{"formula": "AlIrSe4", "sg": "P2/m", "case": "no spin", "xc": "r2SCAN+rVV10", "volumetric mass density [g cm⁻³]": 7.10, "cohesive energy of the solid [eV atom⁻¹]": 4.17, "density of states at the Fermi level [per eV per atom]": 0.224}
{"formula": "orthorhombic Sr2OI2", "sg": "Ibam", "xc": "r2SCAN+rVV10", "volumetric mass density [g cm⁻³]": 4.71, "energy relative to the most stable decomposition products [meV/atom]": -10, "cohesive energy of the solid [eV atom⁻¹]": 4.33}
{"formula": "orthorhombic Hg3SeS2", "sg": "Imm2", "xc": "r2SCAN+rVV10", "volumetric mass density [g cm⁻³]": 7.72, "energy relative to the most stable decomposition products [meV/atom]": 39, "cohesive energy of the solid [eV atom⁻¹]": 2.05, "density of states at the Fermi level [per eV per atom]": 0.00}
{"formula": "monoclinic Ga3LaCaS7", "sg": "P21", "xc": "r2SCAN+rVV10", "volumetric mass density [g cm⁻³]": 3.59, "energy relative to the most stable decomposition products [meV/atom]": 22, "cohesive energy of the solid [eV atom⁻¹]": 4.56}